- K3PuO4(OH)2·2H2O in P21/c: HSE calculated band gap 3.69 eV
- C14H24FeKN8 in I4/m: HSE calculated band gap 3.13 eV
- DyPm2Rb3Te6 in C2/m: HSE (remark: 4f levels left out) calculated band gap 1.91 eV
- Ag3AsS4 in I-42m: HSE calculated band gap 1.51 eV
- HgGeS in Pmmn: HSE calculated band gap 0.00 eV
- MnNbAs2 in Pnma: HSE calculated band gap 0.00 eV
- Ce3NaSe4 in Pm-3m: r2SCAN+rVV10 calculated band gap 0.00 eV
- V3AgO8 in P-3m1: HSE calculated band gap 1.93 eV
- WSr2Rb2O6 in C2/m: HSE calculated band gap 4.67 eV
- C10H9N3O2 in P-1: r2SCAN+rVV10 calculated band gap 1.94 eV
- ScCo2SbO6 in R3: HSE calculated band gap 3.67 eV
- C12H12O3SeW in P-1: HSE calculated band gap 2.93 eV